* TaN (space group P-62m), vacancy-mediated migration of bismuth, substitutional on the Ta site, paired with V_Ta: DFT (r2SCAN) Bader charge of Bi (at the transition state) 0.85 e, magnetic moment of Bi (at the transition state) 0 μB, relaxation volume (at the transition state) 8.1 Å³, shortest Bi-N distance (at the transition state) 2.29 Å
* Ti2CN (space group I4_1/amd), vacancy-mediated migration of bismuth, ordered-alloy cell, substitutional defect at Ti as a complex with a Ti monovacancy: DFT (r2SCAN) Bader charge of Bi (at the transition state) 1.57 e, magnetic moment of Bi (at the transition state) 0 μB, relaxation volume (at the transition state) 17.6 Å³, shortest Bi-N distance (at the transition state) 2.19 Å, shortest Bi-C distance (at the transition state) 2.25 Å
* Mo2C (space group Pbcn), Bi migration by the vacancy mechanism, on Mo's site, paired with a vacancy of Mo, axes a < c < b: DFT (r2SCAN) Bader charge of Bi (in the lowest state) 0.14 e, magnetic moment of Bi (in the lowest state) 0 μB, relaxation volume (in the lowest state) 3.1 Å³, shortest Bi-Mo distance (in the lowest state) 2.70 Å, shortest Bi-C distance (in the lowest state) 2.76 Å
* interstitial Bi in amorphous Pd80Si20, optimized from starting points in the largest free-volume pockets, avg. over sites: DFT (r2SCAN) (remark: a learned potential made the glass) Bader charge of Bi (at rest) 0.67 e, Bader volume of Bi (at rest) 19.3 Å³, magnetic moment of Bi (at rest) 0 μB, distance from Bi to its nearest atom (at rest) 2.65 Å
* NbC (space group Fm-3m), Bi migration by the vacancy mechanism, on C's site, paired with a vacancy of C: DFT (r2SCAN) Bader charge of Bi (at the transition state) -0.61 e, magnetic moment of Bi (at the transition state) 0 μB, relaxation volume (at the transition state) 29.9 Å³, shortest Bi-Nb distance (at the transition state) 2.53 Å, shortest Bi-C distance (at the transition state) 2.80 Å
* an extra Bi atom in amorphous La2O3, charge +1, mean over cells: DFT (r2SCAN) (remark: a learned potential made the glass) Bader charge of Bi (at the start of migration) 0.60 e, net spin moment (at the start of migration) 0.0 μB, distance from Bi to its nearest atom (at the start of migration) 2.20 Å, strain energy of the glass (at the start of migration) -0.24 eV
* substitutional Bi on the Ta site in amorphous Ni50Ta50, mean of the per-site values: DFT (r2SCAN) (remark: a learned potential made the glass) Bader charge of Bi -0.44 e, Bader volume of Bi 21.0 Å³, magnetic moment of Bi 0 μB, distance from Bi to its nearest atom 2.51 Å
* an extra Bi atom in amorphous Ti42Si8N50, relaxed from the largest voids, mean over sites: DFT (r2SCAN) (remark: a learned potential made the glass) Bader charge of Bi (at rest) -0.39 e, Bader volume of Bi (at rest) 30.2 Å³, magnetic moment of Bi (at rest) 0 μB, distance from Bi to its nearest atom (at rest) 2.63 Å